{"compound": "tetragonal Lu2O2Se (lutetium oxyselenide)", "space_group": "I4/mmm, #139", "method": "r²SCAN+rVV10", "E_f [eV/atom]": -3.34}
{"compound": "rhombohedral Mg25Al2O28", "space_group": "R-3m, #166", "method": "DFT-r2SCAN", "E_f [eV/atom]": -2.99}
{"compound": "rhombohedral K6CdAs2Se", "space_group": "R-3m, #166", "method": "r²SCAN+rVV10", "E_f [eV/atom]": -0.75}
{"compound": "ScAsS", "space_group": "Pnma", "method": "DFT-r2SCAN", "E_f [eV/atom]": -1.46}
{"compound": "TlHf2BTe2", "space_group": "P-3m1", "method": "r²SCAN+rVV10", "E_f [eV/atom]": -0.66}
{"compound": "Ruddlesden–Popper Sr4V3O10", "method": "DFT-r2SCAN", "E_f [eV/atom]": -3.04}
{"compound": "rhombohedral Pt50SnBi", "space_group": "R-3, #148", "method": "DFT-r2SCAN", "E_f [eV/atom]": -0.02}
{"compound": "tetragonal Ti2RuIr", "space_group": "P4/mmm, #123", "method": "DFT-r2SCAN", "E_f [eV/atom]": -0.87}
{"compound": "trigonal Ni6Ag3Cd2In13", "space_group": "P3m1, #156", "method": "DFT-r2SCAN", "E_f [eV/atom]": -0.13}
{"compound": "CuZn6Be8InS16", "space_group": "R3m", "method": "DFT-r2SCAN", "E_f [eV/atom]": -0.98}
{"compound": "cubic Co2P (dicobalt phosphide)", "space_group": "Fm-3m, #225", "method": "DFT-r2SCAN", "E_f [eV/atom]": -0.46, "experiment": "Co2P (rhomb, Pnma): formation enthalpy = -187.4 kJ/mol (298 K)"}
{"compound": "GaB31N32", "space_group": "P-43m", "method": "DFT-r2SCAN", "E_f [eV/atom]": -1.25}
{"compound": "cubic SrTi2Al20", "space_group": "Fd-3m, #227", "method": "DFT-r2SCAN", "E_f [eV/atom]": -0.19}
{"compound": "orthorhombic LaAlN2", "space_group": "Pmmn, #59", "method": "r²SCAN+rVV10", "E_f [eV/atom]": -1.57}
{"compound": "cubic Mg6GeSe8", "space_group": "Fm-3m, #225", "method": "r²SCAN+rVV10", "E_f [eV/atom]": -1.20}
{"compound": "CaSnO3", "space_group": "R-3", "method": "DFT-r2SCAN", "E_f [eV/atom]": -2.49}